{"compound": "HfSi2", "space_group": "Fm-3m", "method": "r2SCAN meta-GGA", "E_form [eV per atom]": 0.29}
{"compound": "La2AgCuGe4", "space_group": "P-4m2", "method": "LAK", "remark": "doubtful: it includes the strain energy of another functional's geometry", "E_form [eV per atom]": -0.30}
{"compound": "B2NP", "space_group": "P-4m2", "method": "WC", "E_form [eV per atom]": -0.37}
{"compound": "Cu3NiPt2", "space_group": "P-3m1", "method": "GGA-PBE", "E_form [eV per atom]": -0.06}
{"compound": "In2GaSbAs2", "space_group": "I-4m2", "method": "PBE+D4", "E_form [eV per atom]": -0.13}
{"compound": "Ti2PbGeO6", "space_group": "P4mm", "method": "LAK", "E_form [eV per atom]": -2.56}
{"compound": "AlLa3C", "space_group": "Pm-3m", "method": "PET-OMat-S (machine-learned potential)", "E_form [eV per atom]": -0.23}
{"compound": "Hf8C5", "space_group": "R-3m", "method": "SCAN", "E_form [eV per atom]": -0.89}
{"compound": "NaGe3P3", "space_group": "Pmc2_1", "method": "DFT-LDA", "E_form [eV per atom]": -0.17}
{"compound": "ordered NaCl0.6Br0.4", "space_group": "Immm", "method": "GGA-PBEsol", "E_form [eV per atom]": -1.77}
{"compound": "TaZrSiN", "space_group": "R3m", "method": "r2SCAN meta-GGA", "E_form [eV per atom]": -0.82}
{"compound": "WZrN2", "space_group": "P-6m2", "method": "BLYP+SOC", "remark": "doubtful: it includes the strain energy of another functional's geometry", "E_form [eV per atom]": -0.80}
{"compound": "B3Al2Sb5", "space_group": "C2", "method": "GGA-PBEsol", "remark": "doubtful: it includes the strain energy of another functional's geometry", "E_form [eV per atom]": 0.28}
{"compound": "Ga4Ni3", "space_group": "C2/m", "method": "GGA-PBE", "E_form [eV per atom]": -0.28}
{"compound": "Ni2CoFeSi8", "space_group": "Cm", "method": "AM05", "remark": "doubtful: it includes the strain energy of another functional's geometry", "E_form [eV per atom]": -0.54}
{"compound": "WRuN2", "space_group": "P3m1", "method": "r2SCAN meta-GGA", "remark": "doubtful: it includes the strain energy of another functional's geometry", "E_form [eV per atom]": 0.12}
{"compound": "AlSb2PTe5", "space_group": "P3m1", "method": "SevenNet-0 (machine-learned potential)", "remark": "doubtful: it includes the strain energy of another functional's geometry", "E_form [eV per atom]": -0.05}
{"compound": "HfZrTi2O8", "space_group": "I-4", "method": "MACE-MPA-0+D3(BJ) (machine-learned potential)", "E_form [eV per atom]": -3.44}
{"compound": "Fe3Sn", "space_group": "Fm-3m", "method": "DFT-LDA", "remark": "doubtful: it includes the strain energy of another functional's geometry", "E_form [eV per atom]": 0.12}
{"compound": "Al6C3As2", "space_group": "R-3m", "method": "MACE-MPA-0 (machine-learned potential)", "E_form [eV per atom]": -0.09}
{"compound": "AlN", "space_group": "F-43m", "method": "r2SCAN+rVV10", "remark": "doubtful: it includes the strain energy of another functional's geometry", "E_form [eV per atom]": -1.71, "observed": "AlN (hexagonal, P63mc): formation enthalpy -318 kJ/mol, or -1.65 eV/atom (298.15 K)"}
{"compound": "BaSnGe2O7", "space_group": "Imma", "method": "SevenNet-l3i5+D3(BJ) (machine-learned potential)", "E_form [eV per atom]": -1.84}
{"compound": "MgCuSe2", "space_group": "R3m", "method": "GGA-PBEsol", "E_form [eV per atom]": -0.57}
{"compound": "Ni2IrCoSi4", "space_group": "Pm", "method": "PW91", "E_form [eV per atom]": -0.53}
{"compound": "Ga5BAs6", "space_group": "P3m1", "method": "rev-vdW-DF2", "E_form [eV per atom]": -0.16}
{"compound": "ordered Nb0.5Ta0.5W", "space_group": "Cmm2", "method": "GGA-PBEsol", "E_form [eV per atom]": -0.04}
{"compound": "Al3PAsSb", "space_group": "Cm", "method": "SevenNet-l3i5 (machine-learned potential)", "E_form [eV per atom]": -0.40}
{"compound": "NiPtSi2", "space_group": "Pmn2_1", "method": "GGA-PBE", "remark": "doubtful: it includes the strain energy of another functional's geometry", "E_form [eV per atom]": -0.56}
{"compound": "ordered Ga1.5In0.5O3", "space_group": "Cm", "method": "r2SCAN meta-GGA", "remark": "doubtful: it includes the strain energy of another functional's geometry", "E_form [eV per atom]": -1.95}
{"compound": "ZrSi2", "space_group": "Fm-3m", "method": "GGA-PBEsol", "remark": "doubtful: it includes the strain energy of another functional's geometry", "E_form [eV per atom]": 0.18, "observed": "ZrSi2 (Cmcm): formation enthalpy -162 kJ/mol"}
{"compound": "ErK3I6", "space_group": "Fm-3m", "method": "PET-OMat-S (machine-learned potential)", "E_form [eV per atom]": -1.50}
{"compound": "Ba2ZrNbO6", "space_group": "P4/mmm", "method": "SevenNet-0 (machine-learned potential)", "E_form [eV per atom]": -3.02}